formula & symmetry & case & functional & result \\
\hline
WCr2B3 & Amm2 & -1% biaxial strain in the (001) plane & DFT-PBEsol & distance from B to its farthest first-shell neighbor 1.823 angstrom; strain along the (001) plane normal 0.714 % \\
FeCoB2 & Pmn21 & (001) in-plane biaxial strain of +1% & DFT-PBEsol & distance from B to its farthest first-shell neighbor 1.821 angstrom; strain along the (001) plane normal -0.802 % \\
GaB2As3 & Imm2 & (001) in-plane biaxial strain of -0.5% & DFT-PBE & distance from B to its farthest first-shell neighbor 2.144 angstrom; strain along the (001) plane normal 0.293 % \\
AlB3N4 & Imm2 & 1.5 GPa & PBE+D3(BJ) & distance from B to its farthest first-shell neighbor 1.566 angstrom; volume change -4.376 % \\
monoclinic lithium metaborate & - & 6 GPa & DFT-PBEsol & distance from B to its farthest first-shell neighbor 1.407 angstrom; volume change -13.80 % \\
MoCo2B4 & Immm & uniaxial [001] strain of -3% & DFT-PBE & distance from B to its farthest first-shell neighbor 2.043 angstrom; mean transverse normal strain 0.777 % \\
MoCrB8 & C2/m & uniaxial [010] strain of +1.6% & DFT-PBEsol & distance from B to its farthest first-shell neighbor 2.275 angstrom; mean transverse normal strain -0.242 % \\
AlB5N3P3 & Cm & -1.6% biaxial strain in the (001) plane & PBE+D3(BJ) & distance from B to its farthest first-shell neighbor 1.878 angstrom; strain along the (001) plane normal 0.806 % \\
InBAsSb & Pmm2 & (001) in-plane biaxial strain of -0.5% & DFT-PBEsol & distance from B to its farthest first-shell neighbor 2.060 angstrom; strain along the (001) plane normal 0.551 % \\
LaThW2B8 & Amm2 & -0.75% biaxial strain in the (001) plane & DFT-r2SCAN & distance from B to its farthest first-shell neighbor 1.944 angstrom; strain along the (001) plane normal 0.365 % \\
InB7N8 & Cmm2 & 2 GPa & rev-vdW-DF2 & distance from B to its farthest first-shell neighbor 1.539 angstrom; volume change -4.746 % \\
AlB2N3 & Cm & uniaxial [001] strain of +1% & DFT-PBE & distance from B to its farthest first-shell neighbor 1.491 angstrom; mean transverse normal strain -0.369 % \\
CoB & Pnma & -3.6% uniaxial strain along [100] & DFT-PBEsol & distance from B to its farthest first-shell neighbor 2.107 angstrom; mean transverse normal strain 1.147 % \\
GaAlB2N4 & Cm & uniaxial [001] strain of +3% & DFT-PBEsol & distance from B to its farthest first-shell neighbor 1.718 angstrom; mean transverse normal strain -0.644 % \\
Al3B5N8 & Pmm2 & 6 GPa & rev-vdW-DF2 & distance from B to its farthest first-shell neighbor 1.592 angstrom; volume change -10.66 % \\
orthorhombic iron tetraboride & - & (010) in-plane biaxial strain of -3% & DFT-PBEsol & distance from B to its farthest first-shell neighbor 2.079 angstrom; strain along the (010) plane normal 1.482 % \\
Sc3YB2N6 & Cm & (100) in-plane biaxial strain of -2% & DFT-PBEsol & distance from B to its farthest first-shell neighbor 1.355 angstrom; strain along the (100) plane normal 1.384 % \\
CoNi3B2 & C2 & (100) in-plane biaxial strain of -3.6% & DFT-PBE & distance from B to its farthest first-shell neighbor 2.186 angstrom; strain along the (100) plane normal 4.160 % \\
MnFeB2 & P21/m & (001) in-plane biaxial strain of -0.5% & DFT-PBEsol & distance from B to its farthest first-shell neighbor 1.790 angstrom; strain along the (001) plane normal 0.536 % \\
Cr3AlB4 & Pmmm & uniaxial [010] strain of +3% & DFT-PBEsol & distance from B to its farthest first-shell neighbor 1.757 angstrom; mean transverse normal strain -0.634 % \\
AlB5P6 & Amm2 & 4 GPa & PBE+D3(BJ) & distance from B to its farthest first-shell neighbor 1.929 angstrom; volume change -9.652 % \\
Fe3CoB4 & Pm & uniaxial [001] strain of -1% & DFT-PBE & distance from B to its farthest first-shell neighbor 1.810 angstrom; mean transverse normal strain 0.326 % \\
Sc3BN4 & Pm & 9 GPa & DFT-PBEsol & distance from B to its farthest first-shell neighbor 1.530 angstrom; volume change -6.246 % \\
SbB7N8 & Cm & uniaxial [010] strain of -1.5% & PBE+D3(BJ) & distance from B to its farthest first-shell neighbor 1.463 angstrom \\
Fe3CoB2 & Fmm2 & (010) in-plane biaxial strain of +1.6% & DFT (LDA) & distance from B to its farthest first-shell neighbor 2.141 angstrom; strain along the (010) plane normal -1.083 % \\
YB3O6 (yttrium metaborate) & Ibam & - & DFT-r2SCAN & distance from B to its farthest first-shell neighbor 1.462 angstrom \\
FeCoPt2B4 & Pm & (100) in-plane biaxial strain of -1.6% & DFT (LDA) & distance from B to its farthest first-shell neighbor 2.236 angstrom; strain along the (100) plane normal 1.441 % \\
AlB5N6 & Cm & (001) in-plane biaxial strain of +1.6% & DFT (LDA) & distance from B to its farthest first-shell neighbor 1.662 angstrom; strain along the (001) plane normal -0.495 % \\
Ti5NiBSi2 & Amm2 & +1% biaxial strain in the (001) plane & DFT-PBEsol & distance from B to its farthest first-shell neighbor 2.491 angstrom; strain along the (001) plane normal -0.806 % \\